First-principles data

formula & case & functional & remark & result \\
\hline
elementary step CCH2CHC* + * → CCHCHC* + H* on Ir(111) & - & harmonic transition-state theory on optB88-vdW//rev-vdW-DF2 & the same calculation in rev-vdW-DF2 missed its lab check on barriers & decadic logarithm of the forward rate coefficient in s⁻¹ at 200 °C 4.8; decadic logarithm of the forward rate coefficient in s⁻¹ at 300 °C 6.3; decadic logarithm of the forward rate coefficient in s⁻¹ at 400 °C 7.3; log10 of the reverse rate coefficient in s⁻¹ per surface site at 300 °C, for unit coverages of the reacting species 4.3 \\
*SiCl3CH3 → *CH3 + *SiCl3 on the Si-terminated (10-12) facet of NbSi2 & - & harmonic transition-state theory on RPBE//rev-vdW-DF2 & a lower path, on which other bonds change too, may exist; only an estimate, as no saddle converged; the reactant is unbound in this method, so this means little & decadic logarithm of the forward rate coefficient in s⁻¹ at 200 °C -9.6; decadic logarithm of the forward rate coefficient in s⁻¹ at 300 °C -6.0; decadic logarithm of the forward rate coefficient in s⁻¹ at 400 °C -3.4 \\
reaction Ti(N(CH3)2)2* → Ti(N(CH3)2)* + N(CH3)2* on Si-terminated C54-TiSi2(111) & - & harmonic transition-state theory on RPBE//rev-vdW-DF2 & - & decadic logarithm of the forward rate coefficient in s⁻¹ at 200 °C 13.0; decadic logarithm of the forward rate coefficient in s⁻¹ at 300 °C 13.1; decadic logarithm of the forward rate coefficient in s⁻¹ at 400 °C 13.1; log10 of the reverse rate coefficient in s⁻¹ per surface site at 300 °C, for unit coverages of the reacting species 11.3 \\
reaction Ru(C2H5)Cp(CO)2* + H* → Ru(C2H5)(CO)2* + CpH* on Ru(10-15) & - & harmonic transition-state theory on optB88-vdW//rev-vdW-DF2 & the same calculation in rev-vdW-DF2 missed its lab check on barriers; only an estimate, as no saddle converged & log10 of the forward rate coefficient in s⁻¹ per surface site at 200 °C, for unit coverages of the reactants -3.4; log10 of the forward rate coefficient in s⁻¹ per surface site at 300 °C, for unit coverages of the reactants -0.3; log10 of the forward rate coefficient in s⁻¹ per surface site at 400 °C, for unit coverages of the reactants 1.8; log10 of the reverse rate coefficient in s⁻¹ per surface site at 300 °C, for unit coverages of the reacting species -13.2 \\
step in which adsorbed Al(C2H5)2 and adsorbed CuI react to give adsorbed Al(C2H5)2I and adsorbed Cu on Al-terminated θ-CuAl2(001) & - & harmonic transition-state theory on r²SCAN+rVV10//rev-vdW-DF2 & the same calculation in rev-vdW-DF2 missed its lab check on barriers & log10 of the forward rate coefficient in s⁻¹ per surface site at 200 °C, for unit coverages of the reactants 4.1; log10 of the forward rate coefficient in s⁻¹ per surface site at 300 °C, for unit coverages of the reactants 5.4; log10 of the forward rate coefficient in s⁻¹ per surface site at 400 °C, for unit coverages of the reactants 6.3 \\
the reaction CH3CCHC(CH2)O* + O* → CH3CCHC(CH)O* + OH* on Mo(321) & - & harmonic transition-state theory on optB88-vdW//rev-vdW-DF2 & the same calculation in rev-vdW-DF2 missed its lab check on barriers & log10 of the forward rate coefficient in s⁻¹ per surface site at 200 °C, for unit coverages of the reactants -1.4; log10 of the forward rate coefficient in s⁻¹ per surface site at 300 °C, for unit coverages of the reactants 1.0; log10 of the forward rate coefficient in s⁻¹ per surface site at 400 °C, for unit coverages of the reactants 2.8; log10 of the reverse rate coefficient in s⁻¹ per surface site at 300 °C, for unit coverages of the reacting species 4.6 \\
Rh(cyclo-C(CHCH3)CHCHCHCH)* → Rh* + cyclo-C(CHCH3)CHCHCHCH* on Rh(211) & - & harmonic transition-state theory on r²SCAN+rVV10//rev-vdW-DF2 & the same calculation in rev-vdW-DF2 missed its lab check on barriers; close to its periodic image, so may depend on the cell's size; the slab's lower magnetic state isn't used & decadic logarithm of the forward rate coefficient in s⁻¹ at 200 °C 8.1; decadic logarithm of the forward rate coefficient in s⁻¹ at 300 °C 8.9; decadic logarithm of the forward rate coefficient in s⁻¹ at 400 °C 9.5; log10 of the reverse rate coefficient in s⁻¹ per surface site at 300 °C, for unit coverages of the reacting species 9.6 \\
elementary step NH3* + * → NH2* + H* on Al3Ti(110) with Al termination & - & harmonic transition-state theory on optB88-vdW//rev-vdW-DF2 & the same calculation in rev-vdW-DF2 missed its lab check on barriers & decadic logarithm of the forward rate coefficient in s⁻¹ at 200 °C 2.0; decadic logarithm of the forward rate coefficient in s⁻¹ at 300 °C 3.7; decadic logarithm of the forward rate coefficient in s⁻¹ at 400 °C 5.0; log10 of the reverse rate coefficient in s⁻¹ per surface site at 300 °C, for unit coverages of the reacting species 0.4; log₁₀ of the surface reaction probability per collision from the gas phase at 300 °C -4.6 \\
the reaction MoH2* → MoH* + H* on Si-terminated tetragonal MoSi2(112) & - & harmonic transition-state theory on optB88-vdW//rev-vdW-DF2 & the same calculation in rev-vdW-DF2 missed its lab check on barriers; the barrier may be too low, as DFT didn't follow the whole path & decadic logarithm of the forward rate coefficient in s⁻¹ at 200 °C 6.6; decadic logarithm of the forward rate coefficient in s⁻¹ at 300 °C 7.8; decadic logarithm of the forward rate coefficient in s⁻¹ at 400 °C 8.6; log10 of the reverse rate coefficient in s⁻¹ per surface site at 300 °C, for unit coverages of the reacting species 6.9 \\
reaction Ta(CH3)3Cl* + AlH(CH3)2Cl* → TaH(CH3)3Cl* + Al(CH3)2Cl* on the Al-terminated Al3Ta(110) surface & - & harmonic transition-state theory on rev-vdW-DF2 & this method missed its lab check on barriers & log10 of the forward rate coefficient in s⁻¹ per surface site at 200 °C, for unit coverages of the reactants 1.1; log10 of the forward rate coefficient in s⁻¹ per surface site at 300 °C, for unit coverages of the reactants 2.9; log10 of the forward rate coefficient in s⁻¹ per surface site at 400 °C, for unit coverages of the reactants 4.2; log10 of the reverse rate coefficient in s⁻¹ per surface site at 300 °C, for unit coverages of the reacting species 3.4 \\
Cl loss from SiCl3N(C(CH3)(NCH3))(CH3)* to give SiCl2N(C(CH3)(NCH3))(CH3)* + Cl* on the Ni/Si-terminated (111) facet of NiSi & - & harmonic transition-state theory on r²SCAN+rVV10//rev-vdW-DF2 & the same calculation in rev-vdW-DF2 missed its lab check on barriers; a lower, chelated state may have been missed & decadic logarithm of the forward rate coefficient in s⁻¹ at 200 °C 3.8; decadic logarithm of the forward rate coefficient in s⁻¹ at 300 °C 5.5; decadic logarithm of the forward rate coefficient in s⁻¹ at 400 °C 6.7 \\
H-elimination step cyclo[CH2CH2CH2CHCH]* → cyclo[CH2CH2CHCHCH]* + H* on a CoAl(110) slab with Al/Co termination & - & harmonic transition-state theory on optB88-vdW//rev-vdW-DF2 & the same calculation in rev-vdW-DF2 missed its lab check on barriers & decadic logarithm of the forward rate coefficient in s⁻¹ at 200 °C 8.5; decadic logarithm of the forward rate coefficient in s⁻¹ at 300 °C 9.3; decadic logarithm of the forward rate coefficient in s⁻¹ at 400 °C 10.0; log10 of the reverse rate coefficient in s⁻¹ per surface site at 300 °C, for unit coverages of the reacting species 6.6; log₁₀ of the surface reaction probability per collision from the gas phase at 300 °C 0.0 \\
the reaction TaBr4* → TaBr3* + Br* on Si-terminated TaSi2(10-12) & - & harmonic transition-state theory on RPBE//rev-vdW-DF2 & - & decadic logarithm of the forward rate coefficient in s⁻¹ at 200 °C 12.4; decadic logarithm of the forward rate coefficient in s⁻¹ at 300 °C 12.4; decadic logarithm of the forward rate coefficient in s⁻¹ at 400 °C 12.4 \\
reaction AlH2(EtCp)* → AlH(EtCp)* + H* on Al-terminated RuAl(100) & - & harmonic transition-state theory on r²SCAN+rVV10//rev-vdW-DF2 & the same calculation in rev-vdW-DF2 missed its lab check on barriers & decadic logarithm of the forward rate coefficient in s⁻¹ at 200 °C 0.1; decadic logarithm of the forward rate coefficient in s⁻¹ at 300 °C 2.4; decadic logarithm of the forward rate coefficient in s⁻¹ at 400 °C 4.1; log10 of the reverse rate coefficient in s⁻¹ per surface site at 300 °C, for unit coverages of the reacting species 9.8; log₁₀ of the surface reaction probability per collision from the gas phase at 300 °C 0.0 \\
the reaction Mo((CH3)3CN)(N(CH3)2)* → Mo(N(CH3)2)* + (CH3)3CN* on Mo/N-terminated β-Mo2N(001) & - & harmonic transition-state theory on rev-vdW-DF2 & this method missed its lab check on barriers; the program warned about an electronic state; a much lower path may exist; an earlier saddle may be higher & decadic logarithm of the forward rate coefficient in s⁻¹ at 200 °C -3.7; decadic logarithm of the forward rate coefficient in s⁻¹ at 300 °C -0.8; decadic logarithm of the forward rate coefficient in s⁻¹ at 400 °C 1.2 \\
the reaction cyclo[CH2CHCHCHCHCH]* → C6H6* + H* on W(110) & - & harmonic transition-state theory on optB88-vdW//rev-vdW-DF2 & the same calculation in rev-vdW-DF2 missed its lab check on barriers & decadic logarithm of the forward rate coefficient in s⁻¹ at 200 °C 12.7; decadic logarithm of the forward rate coefficient in s⁻¹ at 300 °C 12.8; decadic logarithm of the forward rate coefficient in s⁻¹ at 400 °C 12.9; log10 of the reverse rate coefficient in s⁻¹ per surface site at 300 °C, for unit coverages of the reacting species 4.2 \\
splitting of surface-bound HCN into surface-bound CN and H on the Al/Ni-terminated (110) face of NiAl already carrying 7.5 Al(CH3) adsorbates per square nanometer & supercell area of 0.94 nm² & harmonic transition-state theory on optB88-vdW//rev-vdW-DF2 & the same calculation in rev-vdW-DF2 missed its lab check on clean surfaces' barriers; an adsorbed state may be short-lived; the barrier may be too high, as the path starts above the reactants' lowest state; the saddle has no imaginary mode on a rigid slab; the layer rearranges into a higher form than its reference, and a lower one may exist; may be too fast, as any rise to the separated fragments isn't counted & decadic logarithm of the forward rate coefficient in s⁻¹ at 200 °C -7.1; decadic logarithm of the forward rate coefficient in s⁻¹ at 300 °C -3.4; decadic logarithm of the forward rate coefficient in s⁻¹ at 400 °C -0.8 \\
reaction AlCpCl* → Al(Cp)* + Cl* on Al/Ir-terminated IrAl(110) & - & harmonic transition-state theory on r²SCAN+rVV10//rev-vdW-DF2 & the same calculation in rev-vdW-DF2 missed its lab check on barriers & decadic logarithm of the forward rate coefficient in s⁻¹ at 200 °C -0.9; decadic logarithm of the forward rate coefficient in s⁻¹ at 300 °C 1.8; decadic logarithm of the forward rate coefficient in s⁻¹ at 400 °C 3.7; log10 of the reverse rate coefficient in s⁻¹ per surface site at 300 °C, for unit coverages of the reacting species 8.2 \\
the reaction SiCl2CH3* → SiClCH3* + Cl* on Ru/Si-terminated CsCl-type RuSi(110) & - & harmonic transition-state theory on rev-vdW-DF2 & this method missed its lab check on barriers & decadic logarithm of the forward rate coefficient in s⁻¹ at 200 °C 5.5; decadic logarithm of the forward rate coefficient in s⁻¹ at 300 °C 6.8; decadic logarithm of the forward rate coefficient in s⁻¹ at 400 °C 7.7; log10 of the reverse rate coefficient in s⁻¹ per surface site at 300 °C, for unit coverages of the reacting species 10.1 \\
the reaction CH3C(C)NC* → CH2C(C)NC* + H* on Co/Si-terminated CoSi(100) & - & harmonic transition-state theory on RPBE//rev-vdW-DF2 & - & decadic logarithm of the forward rate coefficient in s⁻¹ at 200 °C 3.7; decadic logarithm of the forward rate coefficient in s⁻¹ at 300 °C 5.2; decadic logarithm of the forward rate coefficient in s⁻¹ at 400 °C 6.3; log10 of the reverse rate coefficient in s⁻¹ per surface site at 300 °C, for unit coverages of the reacting species 9.5 \\
surface reaction OSiO* → SiO* + O* on the Al-terminated γ-TiAl(110) surface & - & harmonic transition-state theory on optB88-vdW//rev-vdW-DF2 & the same calculation in rev-vdW-DF2 missed its lab check on barriers & decadic logarithm of the forward rate coefficient in s⁻¹ at 200 °C 9.4; decadic logarithm of the forward rate coefficient in s⁻¹ at 300 °C 10.0; decadic logarithm of the forward rate coefficient in s⁻¹ at 400 °C 10.5; log10 of the reverse rate coefficient in s⁻¹ per surface site at 300 °C, for unit coverages of the reacting species 6.1 \\
elementary step CH3N(C)CHCN(CH2)CH3* + O* → CH3N(C)CHCN(CH)CH3* + OH* on Co(0001) & - & harmonic transition-state theory on r²SCAN+rVV10//rev-vdW-DF2 & the same calculation in rev-vdW-DF2 missed its lab check on barriers; its magnetic state may differ from rev-vdW-DF2's & log10 of the forward rate coefficient in s⁻¹ per surface site at 200 °C, for unit coverages of the reactants 3.8; log10 of the forward rate coefficient in s⁻¹ per surface site at 300 °C, for unit coverages of the reactants 5.4; log10 of the forward rate coefficient in s⁻¹ per surface site at 400 °C, for unit coverages of the reactants 6.6 \\
reaction Hf(HN(CH3)2)(N(CH3)2)(NH)* → Hf(N(CH3)2)(NH)* + HN(CH3)2* on Hf/N-terminated HfN(100) & - & harmonic transition-state theory on rev-vdW-DF2 & this method missed its lab check on barriers; the program warned about an electronic state & decadic logarithm of the forward rate coefficient in s⁻¹ at 200 °C 5.2; decadic logarithm of the forward rate coefficient in s⁻¹ at 300 °C 6.7; decadic logarithm of the forward rate coefficient in s⁻¹ at 400 °C 7.7; log10 of the reverse rate coefficient in s⁻¹ per surface site at 300 °C, for unit coverages of the reacting species 6.1 \\
elementary step PF* → F* + P* on the Ni-terminated (100) surface of δ-phase Ni2Si in the b < a < c axis setting & - & harmonic transition-state theory on RPBE//rev-vdW-DF2 & - & decadic logarithm of the forward rate coefficient in s⁻¹ at 200 °C 5.1; decadic logarithm of the forward rate coefficient in s⁻¹ at 300 °C 6.4; decadic logarithm of the forward rate coefficient in s⁻¹ at 400 °C 7.3 \\